Computed values

r2SCAN gives an In atom (bonded to 6 O; 3.75 Å from the defect) at interstitial H (charge -1; as H on metal; nearest metals Zn at 1.6 Å, In at 1.8 Å, Zn at 2.4 Å, Zn at 2.9 Å and Zn at 3.1 Å) in a-In-Zn-O (cation ratio In:Zn = 1:2) (remark: such values missed their lab check, which had only other elements; a learned potential made the glass; usually not the lowest form at this charge; the sign means little, as η is near 1) a ¹¹⁵In quadrupole coupling C_Q (eQV_zz/h) of 123 MHz and a η (EFG) of 0.95.
r2SCAN+rVV10 predicts that a CuInP2S6-type monolayer of CuAlP2Se6 (relaxed from a polar start, dipole pointing up) (remark: not checked against measurements; another form is lower than the polar one) has a thickness measured from the bottom atomic plane to the top atomic plane of 3.38 Å, an out-of-plane 2D polarisation (positive upwards) of 4.56 pC/m and a V(top vacuum) − V(bottom vacuum) of 0.515 V.
PBEsol predicts that a supported Mn_4 cluster on a single layer of MoTe2 (unreacted with the surface) (remark: the same calculation in r2SCAN+rVV10 missed its lab check; rests on an intact structure that is metastable against reacting with the surface) has an energy difference between heaped or upright and flat-lying structures (former minus latter) of -0.38 eV.
HSE06-D3(BJ)//r2SCAN+rVV10 predicts that the reaction AlI* + F* + HI(g) → AlI2* + HF(g) at a top Al atom (originally bonded to 5 F) on α-AlF3(11-20) (1.39 nm² cell) (remark: not checked against measurements; a state may be metastable) has a ΔE_uptake of the ligand of 0.74 eV.
LAK on r2SCAN geometries predicts that BAs (F-43m) with a substitutional beryllium concentration of 1.1×10²¹ cm⁻³ (3.12% of the boron sublattice) (periodic array of neutral dopants, at the undoped r2SCAN lattice, no spin-orbit coupling) (remark: the same calculation in HSE06 missed its lab check) has a computed doping-induced band gap change between the host-like band edges of -0.060 eV.
r2SCAN+rVV10 predicts that the reaction Sn-O + CH3OH → Sn-OCH3 + H-O of one molecule with one Sn-O bond in SnO2 with an amorphous structure (at one 1.92 Å bond picked for a low transition state, with the attacked Sn bonded to 6 O, and the leaving O to 2 Sn at an angle of 140° to the bond) (remark: barely checked against measurements; a learned potential made the glass; other bonds change too; probably about 0.2 eV too low, to judge by coupled cluster on molecules; the search is unsure in glasses with a metal; the attacked bond doesn't fully break) has a reaction barrier measured from the free molecule and the empty glass of 1.08 eV.
DD-PBE0 on HSE06 geometries predicts that the V_O-Nb_Hf associate in monoclinic hafnium oxide (charge 0, spin 1/2, on the O site with 4 Hf at a mean 2.20 Å, about C1 symmetry, nucleus: Hf with 6 O at 2.03 to 2.24 Å, 3.41 Å from the atom with the most spin) has a net spin within the atom's Voronoi cell of 0.002 electrons.
r2SCAN on HSE06 geometries gives a Mg_Ge center in germanium-I (at the measured lattice, charge -1, spin 1/2, about Cs symmetry, nucleus: Mg with 4 Ge at 2.51 to 2.57 Å, part of the defect, 2.57 Å from the atom with the most spin) (remark: not fully relaxed; probably depends on the cell's size; sensitive to the k-mesh; the isotropic part lacks core polarization) an isotropic part of the ²⁵Mg hyperfine tensor of -0.61 MHz and a ²⁵Mg axial hyperfine parameter b (A∥ = a + 2b) of -1.80 MHz.
PBEsol ΔSCF on HSE06 geometries gives a Hf atom (bonded to 1 H at 2.06 Å and 7 O at 2.08 to 2.48 Å; bonded to the added H; 4.0 Å into the monoclinic HfO2 from the interface) at interstitial H (charge -1; 4.2 Å into the monoclinic HfO2 from the interface) in a stack of monoclinic HfO2(001) film on an amorphous SiO2 substrate (remark: atoms' shifts narrowly missed their lab check; one small model of the interface; the frozen core made Hf's shifts 21% too large in test molecules) a shift in the hafnium 4f binding energy from its average in the interior of the monoclinic HfO2 in the structure without the defect of -0.23 eV, an initial-state part of the Hf 4f XPS chemical shift, measured from the mean line position within the monoclinic HfO2 with the defect absent of -0.15 eV and a final-state term of ΔE_B(Hf 4f) relative to the mean E_B inside defect-free monoclinic HfO2 of -0.08 eV.
r2SCAN predicts that an O atom (bonded to 2 In and 1 Ga; to 3 In and 1 Ga without the defect; 2.90 Å from the defect) at an O vacancy holding two H (charge +2; as one H on metal and a hydroxyl; the missing O was bonded to 3 In; nearest metals In at 2.1 Å, In at 2.1 Å, In at 2.2 Å, In at 3.0 Å and In at 3.5 Å) in amorphous indium gallium zinc oxide with an atomic ratio of In:Ga:Zn = 4:1:1 (remark: such values missed their lab check; a learned potential made the glass; the structure isn't a minimum in HSE06) has a nuclear quadrupole coupling constant C_Q of ¹⁷O of 3.54 MHz and a η (EFG) of 0.88.
HSE06-D3(BJ)//r2SCAN+rVV10 gives the reaction SiH(NMe2)3 → SiH(NMe2)2* + NMe2* (dissociative adsorption) on bare β-Si3N4(0001) (1.50 nm² cell) (remark: not checked against measurements) an adsorption energy prior to reaction (negative values indicate binding) of -4.31 eV, a reaction energy relative to the separated reactants of -2.96 eV and a reaction energy from separated reactants to product at the most stable site found of -5.23 eV.
r2SCAN+rVV10 predicts that a gain peak (mostly the O-H stretch of OH bonded to Hf and Si; the lower in wavenumber of 2 such) in the infrared difference spectrum (after less before, reacting groups only, field normal to the surface, 20 cm-1 line width) of the step O-H* + HfCl4 → O-HfCl3* + HCl on fully OH-passivated Si(111) (one group on each first-layer atom) (1.2 nm² cell) (remark: an idealized termination; the product may have lower forms) has a vibrational frequency in the harmonic approximation of 3665 cm^-1.
r2SCAN ΔSCF on r2SCAN+rVV10 geometries predicts that a C atom (in C6H6N; bonded to N and 2 C) of the adsorbed product of the step OH* + aniline → NHPh* + H2O on hydroxylated hexagonal La2O3(0001), with 10.0 OH per nm² (coverage 0.83 per nm²) (remark: its lab check passed, but had no case like this; one of several forms of this termination; the surface is metastable, as it has a lower form; the product may have lower forms; a little less sure, as it converged slowly) has a C 1s binding energy (referenced to the vacuum level of the adsorbate-free surface, calibrated to one measured line) of 289.31 eV.
harmonic transition-state theory on rev-vdW-DF2 predicts that the reaction CH3OH* → CH3* + OH* on Ir(111) precovered with 7.8 Cl per nm² (1.03 nm² cell) (remark: this method missed its lab check on clean surfaces' barriers; the search may have missed a lower arrangement of the layer; a lower path, on which other bonds change too, may exist) has a log10(reaction probability per collision from the gas) at 300 °C, site blocking by the layer ignored of -22.0.
ωB97M-V/SMD//B3LYP-D4 predicts that the fourth transition state in the aqueous cleavage of the Si-O bond of SiF2-O in the ring SiF2O(SiH2O) (a cluster model of strained SiO2) by H3PO4 (3 further explicit waters, etchant at 1 mol/L, associative path; at this point: H transfer) has a Wiberg bond index of the Si–O bond to the leaving group of 0.45, an IAO-derived charge of the silicon center of 1.92 e and an IAO partial charge of the leaving oxygen atom of -0.93 e.
r2SCAN+rVV10 predicts that the reaction O-Si(SiCl3)Cl2* + NH3 → O-SiCl2(NH2)* + SiHCl3 (co-reactant's ligand exchange; following O-H* + Si2Cl6 → O-Si(SiCl3)Cl2* + HCl; the grafted Si is bonded to one O of the surface; SiCl3 = trichlorosilyl) on low-cristobalite SiO2(101) carrying 4.9 single (Q³) SiOH groups per 100 Å² (1.63 nm² cell) (remark: so low a frequency is only rough) has a TS imaginary frequency (lower bound) of 92 cm^-1.
r2SCAN+rVV10 + spin-orbit coupling predicts that F_S in freestanding 1L WS2 (2H phase, biaxial strain ε = +2%) (remark: such values missed their lab check) has a donor level (0/1+) above E_v of 0.64 eV, a donor level (0/1+) below E_c of 0.79 eV, a defect level ε(+1/0) with respect to the vacuum level of -5.16 eV, an acceptor level (1-/0) above E_v of 1.80 eV, an acceptor level (1-/0) below E_c of -0.37 eV and a defect level ε(0/-1) with respect to the vacuum level of -3.99 eV.
PBEsol on HSE06 geometries gives an In dangling bond (backed by two As and one O) with Si in place of the In (charge +1; spin moment 1 μB; 0.1 Å into the InAs from the interface; nearest its centre are Si at 0.0 Å, O at 1.7 Å and O at 1.7 Å) in a stack of HfO2 on In-terminated InAs(001) (remark: atoms' shifts narrowly missed their lab check; one small model of the interface) an initial-state ΔBE(O 1s) due to the defect (single atom, lower ΔBE of 2 site types 1.7 Å from defect center) of 0.60 eV, an initial-state contribution to the defect-induced O 1s binding-energy shift ΔE_B of an individual atom 1.7 Å from the defect center (algebraically higher of 2 distinct shifts at that distance) of 1.18 eV, an initial-state shift in the 3d binding energy of one arsenic atom caused by the defect centered 2.4 Å away of 0.18 eV, an initial-state shift in the 4f binding energy of one hafnium atom caused by the defect centered 2.9 Å away of 0.41 eV, an initial-state shift in the 1s binding energy of one oxygen atom caused by the defect centered 3.1 Å away of 0.26 eV and an initial-state shift in the 3d binding energy of one arsenic atom caused by the defect centered 3.3 Å away of -0.01 eV.
RPBE-D3//r2SCAN+rVV10 predicts that HBr adsorbed on a clean 4H-SiC (11-20) slab (coverage 0.93 per nm², reacted: split into Br (on Si) and H (on C), 1 Br-H bond opened) (remark: the same calculation in r2SCAN+rVV10 missed its lab check; other products may be lower) has an energy of reactive adsorption from the gas phase, negative for exothermic adsorption of -3.10 eV.
r2SCAN predicts that the substitutional-interstitial Al-O pair (Al on the Ru site) in Ru (ruthenium) in P63/mmc (96-site supercell, 3.15 Å apart, sharing 2 host neighbours, O beside 4 Ru) (remark: not checked against measurements; may not be converged with the k-mesh) has an E_bind (> 0 attractive, < 0 repulsive) of 0.043 eV.
r2SCAN predicts that H diffusing interstitially in Ti5Si3 (pentatitanium trisilicide) in P63/mcm (remark: not checked against measurements) has a classical migration barrier in the [001] direction (no zero-point correction) of 0.40 eV and a [001] migration barrier ΔE_mig including zero-point vibrational energy (ZPVE) of 0.45 eV.
RPBE on r2SCAN geometries predicts that P substituted at the Ru position in non-crystalline Ru50Zr50 (mean over sites) (remark: not checked against measurements; a learned potential made the glass) has a substitutional energy with respect to bulk phosphorus and bulk ruthenium of -1.30 eV.
r2SCAN gives a Zr_Al center in ordered In0.25Al0.75P in P-43m (an ordered alloy) a nearest-neighbour distance d_NN of Zr (neighbour: P), charge +1 of 2.53 Å, a Zr off-site displacement, q = +1 of 0.02 Å, a nearest-neighbour distance d_NN of Zr (neighbour: P), charge 0 of 2.54 Å and a Zr off-site displacement, q = 0 of 0.01 Å.
ωB97M-V//ωB97X-D3(BJ) predicts that the gas-phase dissociation SiCl(NMe2)⁺ → SiCl + NMe2⁺ (rearranged) (remark: not checked against measurements) has a dissociation energy D_0 of 1.19 eV.